When Ga₂Al₂N₃Sb in Pm ((001) plane strained biaxially by -0.75%) is calculated with r2SCAN, the lattice parameter a is 4.493 angstrom, the b-axis lattice constant is 3.167 angstrom, the c-axis length is 8.274 angstrom, the ρ is 5.040 g cm⁻³, the average distance from each atom to its closest neighbor is 1.997 angstrom and the shortest N nearest-neighbour distance is 1.812 angstrom.

We ran r2SCAN on NbTi₅C₂N₂ in C2 and found that its volume per atom is 11.8 Å³/atom.

We ran PBE on Ga₅NAs₄ in R3m and found that its heat of formation is -0.18 eV/atom.

When Lu₂ScAlO₆ in P6̄m2 is calculated with MACE-MPA-0 (machine-learned potential), the shear modulus (VRH average) is 75.39 GPa, the VRH-averaged elastic modulus E is 195.8 GPa, the elastic stiffness constant C11 is 251.5 GPa, the elastic stiffness constant C12 is 128.2 GPa, the elastic stiffness constant C13 is 119.4 GPa and the elastic stiffness constant C33 is 223.6 GPa.

Measurements on MgTiO3 (R-3) find a formation enthalpy of -1571.8 kJ/mol (298 K). We ran PBE on magnesium metatitanate in I4/mcm and found that its heat of formation is -2.73 eV/atom.

When SiSbCl in P3m1 is calculated with WC (remark: doubtful), the density of states within about 0.2 eV of the Fermi energy is 0.246 states/eV per atom.

When PtPd₃Si₄ in R3 is calculated with r2SCAN, the volume per atom is 14.5 Å³/atom.

We ran PBE on cubic KTO ((001) biaxial strain, ε_∥ = -3%, ε_⊥ = 0) (remark: doubtful) and found that its hole effective mass m_h* harmonically averaged over directions is 1.447 m_e.

We ran PBE on SiGeN2O in Cc (-1% uniaxial strain along [100]) and found that its d_max from Ge to its first coordination shell is 1.846 angstrom and its average lateral strain is 0.141 %.

We ran HSE06@PBE on Na₂Be₃S₄ in P6̄m2 ((0001) plane strained biaxially by -1.2%) and found that its calculated direct gap E_g,dir is 3.409 eV.

When Ta4C5 in I4/m (+1% biaxial strain in the (001) plane) is calculated with PBE, the calculated band gap is 0.00 eV.

We ran PBEsol on YSc₄In₃N₈ in Pm and found that its volume per atom is 12.1 Å³/atom.